DFT-PBEsol predicts that Y2AgCuCl8 (P-4) has an effective mass of electrons of 1.28 m₀.